Compound; Symmetry; Case; Functional; Remark; Result
VMn2GaO6; R3; -0.8% biaxial strain in the (0001) plane; HSE06; -; magnetic moment 1.00 μB/atom
PbCoF4; C2/m; -; optPBE-vdW; -; V/N 15.7 A^3/atom
Co-Fe-Pd compound Co4Fe3Pd; P-6m2; -; PBEsol; -; "N(E) within ~0.2 eV of EF 1.196 states/eV per atom; spin polarization near EF -67.30 %; max. atomic spin moment ms 2.480 Bohr magnetons"
Li-Hf-Pt-Ga compound LiHfPtGa; F-43m; -; PBEsol; -; V/N 15.1 A^3/atom
Ba-In-Sn compound Ba2In7Sn; P-4m2; -; r2SCAN; -; V/N 30.7 A^3/atom
ruthenium germanide RuGe; P6/mmm; -; LDA; -; V/N 16.2 A^3/atom
Hg3 Mg3 Se5 Te1; P3m1; lattice fixed to that of Cd3Hg3Se5Te; r²SCAN0; -; calculated bandgap 0.93 eV
Co-Ag compound Co5Ag3; Pmm2; -; PBEsol; -; magnetic moment 1.05 μB/atom
As1 S4 Sc5; Immm; -; PBEsol; -; frequency of the lowest Γ-point optical mode (negative values denote imaginary frequencies) 95.71 cm-1
yttrium bismuth oxide Y2BiO2; I4/mmm; +3.6% uniaxial strain parallel to [100]; MACE-MPA-0 (machine-learned potential); -; "energy relative to the unstrained structure 5.439 meV per atom; uniaxial stress σ (positive in tension) 2.466 GPa"
magnesium molybdenum nitride Mg3MoN4; Pmn2_1; +1.5% (010) biaxial strain; r2SCAN; -; V/N 13.0 A^3/atom
ilmenite ZnSnO3; -; -1% uniaxial strain parallel to [0001]; mBJ; doubtful; hole eff. mass (directional harmonic avg.) 2.886 m_e
Sc3P2Bi; P63/mmc; -; PBEsol; -; formation energy -1.30 eV/atom
As1 Br1 C1; R3m; -; rVV10; -; hole eff. mass (directional harmonic avg.) 0.905 m_e
lithium zinc indium selenide LiZnInSe3; Cm; -; PBEsol; -; V/N 24.6 A^3/atom
molybdenum aluminum oxide MoAlO2; R-3m; at a pressure of 8 GPa; PBEsol; -; V/N 10.5 A^3/atom